formula  system  theory  remark  result
bare (1̄11)-oriented monoclinic HfO₂ surface  one impact of a neutral 50 eV Ar atom, incident 30° off normal, on a line 0.55 Å from Hf 1.2 Å below the top and 1.68 Å from O 0.6 Å below the top, slab at 0 K, at peak force on the projectile  r²SCAN molecular dynamics  one trajectory, not a mean  force on the bombarding species 128.6 eV/Å; r_NN(projectile–Hf) 1.41 Å; depth of the incident particle beneath the highest host atom (negative when above) -0.05 Å; kinetic energy (KE) of the impinging particle 7.63 eV
Si(100)-(2×1), with one F on each dimer atom  one impact of a neutral 75 eV Ar atom, incident along the normal, aimed at a point 0.1 Å from the middle of the widest gap between the top atoms, on a line that passes 1.89 Å from Si 1.2 Å below the top and 0.15 Å from Si 2.5 Å below the top, slab at 0 K, at the moment of the greatest force on the projectile  r²SCAN molecular dynamics  one trajectory, not a mean  force on the bombarding species 115.1 eV/Å; r_NN(projectile–Si) 1.27 Å; kinetic energy (KE) of the impinging particle 25.35 eV